DFT results

FeRu (#221) / r2SCAN / density of states within about 0.2 eV of the Fermi energy: 1.098 states/eV per atom / average vF: 3.232 10⁵ m/s / spin polarisation of the electronic states near the Fermi level: 64.35 % / largest local spin magnetic moment μ_spin: 3.118 Bohr magnetons
Co3Fe3Si2 (#160), +1% biaxial strain in the (0001) plane / BLYP / density of states within about 0.2 eV of the Fermi energy: 0.485 states/eV per atom / spin polarisation of the electronic states near the Fermi level: -13.02 % / largest local spin magnetic moment μ_spin: 2.737 Bohr magnetons